Relaxed structures from a DFT study of the aqueous cleavage of the Si-Ge bond of Si(OH)2F-GeH3 (a cluster model of SiGe) by HF2⁻; 3 further explicit waters

They can include metastable forms and fragments. Learned potentials proposed many of the starting structures.

The reactants' complex (3 F, 1 Ge, 12 H, 5 O and 1 Si atoms, charge -1, singlet), relaxed in B3LYP-D4 in a continuum of water:
22
pbc="F F F"
O 0.386 1.842 1.47
Si 1.658 0.948 0.994
O 1.836 0.84 -0.622
F 2.942 1.829 1.462
Ge 1.784 -1.16 2.096
F -2.41 -1.37 0.859
F -1.162 -2.415 -0.746
O -1.999 1.272 0.548
O 0.169 -0.633 -2.09
O -1.606 1.473 -2.186
H -0.538 1.613 1.133
H 1.232 0.258 -1.162
H 0.534 -2.005 1.79
H 1.872 -0.966 3.623
H 3.027 -1.95 1.637
H -1.803 -1.888 0.084
H -1.912 1.378 -0.43
H -2.177 0.312 0.683
H -0.313 -1.355 -1.599
H 0.538 -1.043 -2.886
H -1.109 2.278 -2.397
H -0.949 0.741 -2.261

The products' complex (3 F, 1 Ge, 12 H, 5 O and 1 Si atoms, charge -1, singlet), relaxed in B3LYP-D4 in a continuum of water:
22
pbc="F F F"
O -0.18 -1.64 -1.14
Si 0.851 -1.848 0.165
O 1.029 -0.705 1.372
F -0.369 -2.662 1.048
Ge -2.421 0.68 1.407
F 2.09 -1.079 -0.717
F 1.773 -3.205 0.226
O 1.97 1.45 -1.87
O 1.682 1.99 0.915
O -0.732 0.859 -2.217
H -1.059 -2.018 -0.991
H 0.4 -0.804 2.102
H -2.684 -0.496 0.454
H -3.763 1.287 1.857
H -1.648 0.182 2.641
H -1.593 1.755 0.682
H 2.173 0.547 -1.558
H -1.228 1.326 -1.526
H 1.808 1.969 -0.057
H 1.011 1.385 -2.083
H -0.561 -0.034 -1.835
H 1.45 1.059 1.125

An intermediate (3 F, 1 Ge, 12 H, 5 O and 1 Si atoms, charge -1, singlet), relaxed in B3LYP-D4 in a continuum of water:
22
pbc="F F F"
O 1.133 -1.479 0.491
Si -0.407 -1.227 -0.187
O -1.164 0.22 0.211
F -1.151 -1.979 1.189
Ge -1.411 -2.823 -1.672
F 0.37 -0.516 -1.564
F 2.145 2.476 -0.472
O 2.127 0.922 1.337
O -0.263 1.297 2.569
O -0.515 2.552 -1.137
H 1.094 -1.973 1.324
H -0.945 0.985 -0.371
H -0.343 -3.63 -2.457
H -2.272 -2.133 -2.763
H -2.333 -3.877 -1.008
H 2.148 1.783 0.321
H 1.333 1.16 1.888
H 1.89 0.026 0.979
H -0.575 2.212 2.63
H -0.711 0.922 1.769
H 0.453 2.581 -0.977
H -0.607 2.502 -2.101

An intermediate (3 F, 1 Ge, 12 H, 5 O and 1 Si atoms, charge -1, singlet), relaxed in B3LYP-D4 in a continuum of water:
22
pbc="F F F"
O -1.761 2.313 -0.623
Si -0.967 1.794 -1.912
O 0.261 0.785 -1.647
F -1.942 1.052 -2.947
Ge 1.798 0.936 1.184
F -0.488 3.092 -2.722
F -2.08 -1.719 0.393
O 1.947 -2.651 0.238
O -1.882 0.771 1.476
O -0.255 -1.903 -1.131
H -1.829 1.723 0.199
H 0.824 0.908 -0.791
H 2.552 -0.398 1.661
H 2.827 1.929 1.883
H 0.759 0.923 2.406
H -1.272 -1.808 -0.277
H 0.551 -2.209 -0.63
H 2.184 -1.863 0.769
H -0.982 0.805 1.854
H -1.975 -0.149 1.138
H 1.78 -3.348 0.892
H -0.046 -0.984 -1.417
